Calculated properties

crystal & space group & system & method & remark & result \\
\hline
beta-silicon nitride & - & defect pair of antisite Si on the N sublattice and a missing N atom (Si_N–v_N), N sites with 3 Si ligands, mean bond length 1.74 Å, and 3 Si ligands, mean bond length 1.74 Å, net spin moment 0 μB when the charge is -2 and 1 μB when it is -3 & r2SCAN + one-dimensional multiphonon theory with HSE06 coupling & the repulsion is overstated; such values missed their lab check badly, and real capture can be far faster & direct NMP electron capture cross section, 300 K, charge state -2 1.5e-20 cm² \\
monoclinic HfO2 & P21/c & Au on Hf's site, net spin 0 μB at charge +1 and 1 μB at charge 0, in a metastable form at charge 0 & r2SCAN + one-dimensional multiphonon theory with HSE06 coupling & one charge is never the lowest (negative U); from an extrapolated curve; other routes probably dominate; such values missed their lab check badly, and real capture can be far faster & direct NMP electron capture cross section, 300 K, charge state +1 2.4e-24 cm² \\